Computed values

HSE06 ΔSCF on r2SCAN+rVV10 geometries gives a surface Al atom (bonded to 5 O; 1.5 Å below the adsorbate-free surface's top heavy atom) beside reacted SiMe3(OH) (split into C2H7OSi (on Al and O) and CH3 (on Al)) on clean α-Al2O3(0001) surface (adsorbed at an areal density of 0.73/nm²) (remark: its lab check passed, but had no case like this; its calibration, in a metal, may not carry over; other products may be lower) a core-level Al 2p3/2 binding energy (from the vacuum level of the adsorbate-free surface, calibrated to one measured line) of 78.84 eV. r2SCAN ΔSCF on r2SCAN+rVV10 geometries gives a surface Al atom (bonded to 6 Ni and 4 Al, and to Zn of the adsorbate; level with the adsorbate-free surface's top heavy atom; one of 2 alike) beside intact adsorbed ZnMe2 on bare NiAl (110) substrate (adsorbed at an areal density of 1.08/nm²) (remark: its lab check passed, but had no case like this; its calibration, in a metal, may not carry over; at best metastable, as a reacted form is lower) a core-level Al 2p3/2 binding energy (from the Fermi level, calibrated to one measured line) of 72.39 eV. HSE06 ΔSCF on r2SCAN+rVV10 geometries predicts that an Al atom (in C2H6Al; bonded to 2 C, and to 2 N of the surface) of the adsorbed product of the step N-H* + AlMe3 → N-AlMe2* + CH4 on AlN(10-10) with one NH2 on each surface Al atom and one H on each surface N atom (adsorbed at an areal density of 1.08/nm²) (remark: its lab check passed, but had no case like this; its calibration, in a metal, may not carry over; the product may have lower forms) has a core-level Al 2p3/2 binding energy (from the vacuum level of the adsorbate-free surface, calibrated to one measured line) of 77.13 eV. PBEsol ΔSCF on r2SCAN+rVV10 geometries predicts that a surface Al atom (bonded to 6 Ru and 3 Al, and to O of the adsorbate; 0.1 Å above the adsorbate-free surface's top heavy atom) beside intact adsorbed EtCOOH on bare RuAl (110) substrate (adsorbed at an areal density of 1.00/nm²) (remark: its lab check passed, but had no case like this; its calibration, in a metal, may not carry over) has a core-level Al 2p3/2 binding energy (from the Fermi level, calibrated to one measured line) of 72.32 eV.